Computed values

HSE06 ΔSCF predicts that an O atom (bonded to 3 Hf at 2.03 to 2.29 Å; 2.4 Å from the defect's centre; 3.2 Å into the amorphous HfO2 from the SiO2/HfO2 interface nearest the channel's upper face) at an O vacancy (charge 0; 2.9 Å into the amorphous HfO2 from the SiO2/HfO2 interface nearest the channel's upper face) in a stack of HfO2-on-SiO2 dielectric stack on the (110) surface of silicon (remark: atoms' shifts narrowly missed their lab check; one small model of the interface; not converged with the cell's size) has a change in the same atom's O 1s binding energy on introducing the defect of -0.13 eV.

HSE06 gives substitutional Sn on the Ga site neighboring substitutional Fe on the Ga site in monoclinic gallia (charge +1, spin 5/2, on the Ga site with 6 O at a mean 2.00 Å and the Ga site with 6 O at a mean 2.00 Å, about C1 symmetry, nucleus: O with 3 Ga at 1.87 to 2.08 Å and 1 Fe at 2.12 Å, 2.12 Å from the atom with the most spin) a ¹⁷O isotropic hyperfine coupling constant of -9.45 MHz, an anisotropic part b of the ¹⁷O hyperfine interaction (A∥ = a_iso + 2b) of -2.64 MHz, a nuclear quadrupole coupling constant of ¹⁷O of -2.49 MHz, a η of 0.39, a net unpaired spin inside the atomic Voronoi polyhedron of 0.073 electrons and a l = 0 projected spin population in the atom's PAW sphere of 0.006 electrons.

PBEsol on HSE06 geometries predicts that substitutional Mg on the Al site neighboring substitutional Mg on the Al site in w-aluminium nitride (charge 0, spin 1, about Cs symmetry, nucleus: N with 3 Al at 1.91 Å and 1 Mg at 2.29 Å, 3.2 Å from the atom with the most spin) has a ¹⁴N Fermi contact hyperfine constant of 4.35 MHz, a ¹⁴N dipolar HFCC A_dip (A∥ = A_iso + 2A_dip) of 8.95 MHz, an e²Qq/h (¹⁴N) of 2.77 MHz and a net unpaired spin inside the atomic Voronoi polyhedron of 0.413 electrons.

PBEsol on rescaled r2SCAN geometries gives a free-standing 0.42 nm diameter [111] nanowire of TaN (space group Fm-3m) (10 atoms per repeat, as Ta5N5) a broadened density of states at the Fermi level (E_F in the band gap) of 0.0004 states/(eV atom).

ωB97X-D3(BJ) predicts that gaseous TiH(iPr)3 (name: hydridotriisopropyltitanium) has a maximum bond angle θ(C-Ti-H) of 113 degrees.

r2SCAN gives Li at the Σ5 (210)[001] symmetric tilt grain boundary in bcc Mo (most stable site, one solute atom per 0.89 nm²) a r_min(Li–Mo) measured from the solute of 2.44 Å, a Bader charge of the Li solute of 0.80 e and a Voronoi volume V_V of solute Li of 14.9 Å3.

PBEsol gives a 5-atom nickel nucleus on the clean RuO2(110) surface (adsorbed without reacting with the surface) (remark: the same calculation in r2SCAN+rVV10 missed its lab check; the slab's magnetism may be an artefact) an energy of the non-flat (heaped or upright) geometry referenced to the flat-lying geometry of -0.64 eV.

r2SCAN predicts that a Ga vacancy neighboring substitutional Si on the Ga site in cubic gallium monoarsenide (lowest-energy configuration for each charge state) has a (2−/−) thermodynamic transition level above the valence band edge of 0.36 eV, a pressure coefficient of ε(-1/-2) − E_V of -1 meV/GPa and a shift per unit pressure of the (-1/-2) trap depth measured from the conduction band edge, E_C − E_T of 111 meV/GPa.

harmonic transition-state theory on r2SCAN+rVV10//rev-vdW-DF2 predicts that the reaction CHCHCCHCH* → CHCHCCHC* + H* on Al-terminated NiAl(100) (remark: the same calculation in rev-vdW-DF2 missed its lab check on barriers) has a log10 of the forward rate coefficient in s⁻¹ at 200 °C of -8.4, a log10 of the forward rate coefficient in s⁻¹ at 300 °C of -4.6, a log10 of the forward rate coefficient in s⁻¹ at 400 °C of -1.9 and a lg(k_rev/s⁻¹) at 300 °C, site-normalised, unit coverages of 2.7.

r2SCAN ΔSCF on r2SCAN+rVV10 geometries predicts that a Cl atom (in Cl3Si; bonded to Si; one of 3 alike) of reacted SiCl4 (split into Cl3Si (on Ge) and Cl (on Si)) on (100)-oriented Si0.5Ge0.5 with a bare surface (tilted dimers, p(2×2) superstructure) (θ = 0.82 nm⁻²) (remark: its lab check passed, but had no case like this; one random arrangement of the alloy; other products may be lower) has a Cl 2p3/2 BE (vs. E_vac of the adsorbate-free surface, one-point calibration to experiment) of 204.74 eV.

rev-vdW-DF2 predicts that atomic Al adsorbed on Al/Rh-terminated RhAl(110) precovered with 7.9 P per nm² (1.01 nm² surface supercell) (remark: the surface itself rearranges; the layer has a lower arrangement that the search missed; the search may have missed a lower arrangement of the layer) has a sum of net atomic Bader charges over the adsorbate of 0.80 e, a change in work function due to adsorption of -0.12 eV and a highest harmonic vibrational frequency of the adsorbate of 225 cm^-1.

r2SCAN+rVV10 gives SiMe3Cl adsorbed on amorphous Si3N4 with 4.3 F and 4.3 NH per nm² (0.86 intact molecules per nm²) (remark: one small patch, and a learned potential made the glass; the surface is metastable, as it has a lower form) an adsorbate charge state from Bader charge analysis (net charge, electron gain negative) of 0.03 e and a ΔE_vac on adsorption of -0.40 eV.

PBEsol on r2SCAN geometries predicts that a Rh substitutional in copper (Cu) (space group Fm-3m, cubic) (remark: not checked against measurements) has a solution energy of Rh relative to bulk Rh of 0.06 eV.

r2SCAN on r2SCAN+rVV10 geometries predicts that a freestanding ZrO2 membrane with (-111) faces and 6 cation layers, derived from the monoclinic P21/c polymorph (with 2 H2O taken up on each face, doped with 2 N for O and 1 O vacancy per 44 Å² cell, dopants in the second cation layer) (remark: not checked against measurements; sensitive to the arrangement of H) has an E_vac offset change vs. undoped film (dopant-side face − far face) of 0.23 eV.

r2SCAN ΔSCF on r2SCAN+rVV10 geometries gives a surface O atom (bonded to 3 Al, and to Hf of the adsorbate; 1.3 Å below the adsorbate-free surface's top heavy atom) beside intact adsorbed HfCl4 on hydroxylated α-Al2O3(1-102), with 4.1 terminal OH and 4.1 bridging OH per nm² (coverage 0.82 per nm²) (remark: its lab check passed, but had no case like this; a bond of the surface opens) an O 1s BE (vs. E_vac of the adsorbate-free surface, one-point calibration to experiment) of 535.26 eV, a XPS chemical shift of O 1s from the substrate component of -0.56 eV, an initial-state component of the O 1s binding energy shift with respect to the substrate line of -0.25 eV and a screening component of the substrate-referenced oxygen 1s binding-energy shift of -0.31 eV.

LDA predicts that perovskite-phase CaTiO3 with Ba occupying 1 of the Ca sites and Zr occupying 1 of the Ti sites in 8 formula units (disorder modeled by one quasirandom supercell at zero stress) (remark: not checked against measurements; the perovskite cell's tilts and polarity may come from its cation order) has a ΔE_f w.r.t. 0.875 CaTiO3 + 0.125 BaZrO3 (both perovskite) of 145.2 meV per formula unit.

r2SCAN+rVV10 predicts that polar Pca2₁ Hf0.5Zr0.5O2 with cation-site Y and anion-site H fractions of 6.25% and 3.12% respectively (zero stress, single Hf15Zr15Y2O62H2 SQS, homogeneous polarization switching via Pbcm, O ions crossing the cation planes) has a volume per cation site (TS) of 32.99 Å3 and a calculated band gap E_g (at the transition state) of 4.7 eV.

r2SCAN predicts that N_O in amorphous In-Zn oxide (In:Zn = 1:2) (defect charge -1, nitride anion with one Zn–N bond of 1.93 Å and three In–N bonds of 2.14, 2.18 and 2.20 Å) (remark: a learned potential made the glass) has a highest harmonic vibrational frequency of the defect atoms (host fixed) of 618 cm^-1 and a QTAIM charge of that N atom of -1.55 e.

LAK on r2SCAN geometries predicts that an O atom (bonded to 1 Ga and 2 Zn; 3.15 Å from the defect) at an O vacancy holding two H (charge 0; as two H on metals; the missing O was bonded to 1 Ga and 2 Zn; nearest metals Ga at 1.8 Å, Zn at 2.0 Å, Zn at 2.1 Å, Zn at 2.8 Å and Zn at 3.7 Å) in amorphous Ga-Zn-O with Ga:Zn = 1:1 (remark: such values missed their lab check; a learned potential made the glass) has a ¹⁷O C_Q of 4.80 MHz.

transition-state theory with Eckart tunneling on r2SCAN-D4//ωB97X-D3(BJ) gives the gas-phase reaction Mo(N(CH3)2)4 + cyclo[NHSiH2NHSiH2] → Mo(NHSiH2NHSiH2N(CH3)2)(N(CH3)2)3 (second reactant: a molecular model of a silazane ring of two Si; surface modeled: silicon nitride) (remark: not checked against measurements; a structure keeps a stray imaginary mode; part of the path wasn't followed, so the barrier may be higher; one step's saddle wasn't found in DFT; overstated, as the saddle lies below the reactants) a log10(k_∞/cm³ molecule⁻¹ s⁻¹) at 100 °C of -16.4, a log10(k_∞/cm³ molecule⁻¹ s⁻¹) at 200 °C of -16.2, a log10(k_∞/cm³ molecule⁻¹ s⁻¹) at 300 °C of -16.1 and a log10(k_∞/cm³ molecule⁻¹ s⁻¹) at 400 °C of -15.9.

r2SCAN+rVV10 predicts that one He atom in Ta3N5 with an amorphous structure (at one cell's bottleneck, in a ring of 4 Ta and 4 N atoms, centred 1.84 Å from the nearest atom of the undisturbed glass, closest contact He to N 2.04 Å, at the transition state) (remark: a learned potential made the glass; bonds of the glass change) has a q_Bader(He) of -0.07 e, a largest single-atom displacement of the glass network of 0.63 Å and a glass-network distortion energy ΔE_dist of 0.29 eV.

PBE0-D3(BJ)/SMD//B3LYP-D4 with 12 explicit outer waters predicts that the aqueous half-reaction [Ni(H2O2)(O2)(H2O)4]⁺ + e⁻ ⇌ [Ni(HO2)2(H2O)4] (ligand, in any protonation state: peroxide) (remark: the method's mean absolute error on like measurements is 0.19 V; a ligand is largely a radical, so the oxidation state is only formal) has a standard electrode potential relative to the standard hydrogen electrode (SHE) of 0.60 V.

r2SCAN+rVV10 gives elemental phosphorus (P) (space group Cmce, orthorhombic) (A17 type, a < c < b, [001] tensile loading with all other stress components relaxed) a ΔV/V_0 at 1% tensile strain of 0.9 %, a ΔV/V_0 at 2.5% tensile strain of 2.2 %, a ΔV/V_0 at 5% tensile strain of 4.5 %, a ΔV/V_0 at 7.5% tensile strain of 6.8 %, a ΔV/V_0 at 10% tensile strain of 9.0 % and a ΔV/V_0 at 12.5% tensile strain of 11.2 %.

r2SCAN gives an O atom (bonded to 3 In; 3.90 Å from the defect) at two interstitial H from a split H2 (charge 0; as one H on metal and a hydroxyl; the metals nearest to either H are In at 1.7 Å, In at 2.7 Å, In at 2.8 Å, In at 2.9 Å and In at 3.2 Å) in glassy In2O3 (remark: not checked against measurements; a learned potential made the glass; includes a lasting rearrangement of the glass; with the core hole its sign may differ) an initial-state O 1s binding energy relative to the average for oxygen in the defect-free film of -0.22 eV and an O 1s binding energy shift in the initial-state approximation, relative to the same atom without the defect of -0.04 eV.

r2SCAN predicts that Be on Re's site in Re (space group P63/mmc) has a Be Bader charge of 1.35 e, a Be site moment, m(Be) of 0 μB, an Ω_rel of -3.8 Å3 and a d_min(Be-Re) of 2.71 Å.

r2SCAN gives Pca2₁ HfO2 with 6.25% Nd on cation sites, compensated by vacancies on 1.56% of O sites (ε_xx = ε_yy = -2% referred to the polar phase's (111) plane, this phase's own lowest-energy orientation, one SQS realization, Hf30Nd2O63) (remark: not checked against measurements) an energy difference from the polar Pca2_1 film, E − E_film(Pca2_1) of -0.9 meV per formula unit.

r2SCAN predicts that an added Si atom (bonded to 5 O at 1.68 to 1.79 Å; 3.2 Å into the monoclinic HfO2(010) from the electrode's outer plane) at Si on Hf's site (3.2 Å into the monoclinic HfO2(010) from the electrode's outer plane) in a stack of monoclinic HfO2(010) sandwiched between Pt(111) electrodes (remark: one small model of the interface; atoms move off their sites) has a q_Bader(Si) in the ground state of 3.32 e and an electron accumulation on the atom upon its core ionization, counted over bands within approx. 1 eV of the Fermi level of 0.00.

r2SCAN gives Al3Sc (space group Pm-3m) (L12 structure, in hydrostatic tension) a ΔV/V_0 at an average linear strain of 0.8% of 2.4 %, a ΔV/V_0 at an average linear strain of 2% of 6.1 %, a ΔV/V_0 at an average linear strain of 4% of 12.5 %, a ΔV/V_0 at an average linear strain of 6% of 19.1 %, a ΔV/V_0 at an average linear strain of 8% of 26.0 % and a ΔV/V_0 at an average linear strain of 10% of 33.1 %.

RPBE on r2SCAN geometries predicts that one impact of a neutral 25 eV Ar atom on (101) surface of α-cristobalite (SiO2) with 4.9 Cl nm⁻² (incident along the surface normal, on a trajectory passing 1.52 Å from the Cl atom 1.5 Å above the top and 1.48 Å from the Si atom 0.5 Å below the top, substrate at 0 K) (remark: not checked against measurements; one trajectory, not a mean) has a post-impact energy change, relaxed slab holding the Ar plus departed species at rest, referenced to the pristine slab plus free projectile of 2.59 eV.

ωB97M-V/SMD//B3LYP-D4 gives the aqueous cleavage of the Sc-N bond of Sc(OH)2(H2O)-NHSc(OH)2(H2O) (a cluster model of ScN) by HF with H3O⁺ (3 further explicit waters, etchant at 1 mol/L, its parts already together, a path on which the metal first binds the new group) (remark: this method missed its lab check; the change with temperature is unreliable; the metal has fewer neighbors than in many solids, so may react far more easily than its film; the metal may hold too few waters; ωB97M-V's barriers on metals are below measured ones; forms with a further bridge, which can be much lower, were left out) a maximum Gibbs energy rise from the reactants or any minimum to a later transition state at 80 °C of 55.0 kJ mol⁻¹ and a log10 of the reaction rate per bond in 1/s from the Eyring equation at 80 °C with the preassociated etchant complex at 1 M of 4.7.

HSE06 on r2SCAN geometries gives an In atom (bonded to 5 O at 2.04 to 2.23 Å) (the lower in coupling of 2 such) in amorphous In-Zn-O with In:Zn = 5:1 (quenched, defect-free, sample ID 5) (remark: such values missed their lab check, which had only other elements; a learned potential made the glass) a ¹¹⁵In NMR quadrupolar coupling parameter C_Q of 65 MHz.

RPBE//rev-vdW-DF2 gives SiH3N(CH3)2* → SiH2N(CH3)2* + H* on I-precovered, Si-terminated tetragonal MoSi2(112) (5.6 I/nm²) (1.24 nm² surface supercell) (remark: the surface itself rearranges; the layer rearranges into a higher form than its reference, and a lower one may exist; the search may have missed a lower arrangement of the layer; the reactant is unbound in this method, so this means little) an energy barrier for the surface reaction from the adsorbed initial state of 0.49 eV.